HSE predicts that an O atom (bonded to 2 Si at 1.63 to 1.66 Å with an angle of 145°; 2.5 Å from the defect's centre; 0.1 Å into the Si from the interface) at a regular Si-Si bond with added S (charge 0; 1.5 Å into the Si from the interface) in a stack of SiO2/Si(001) (model 3) (remark: one small model of the interface) has an IAO partial charge on O in the ground state of -0.88 e.
HSE predicts that an O atom (bonded to 1 Si at 1.64 Å and 2 Hf at 2.11 to 2.20 Å; at the SiO2/HfO2 interface nearest the channel's lower face) in a stack of HfO2/SiO2 on Si(110) (remark: one small model of the interface) has an IAO partial charge on O in the ground state of -0.85 e.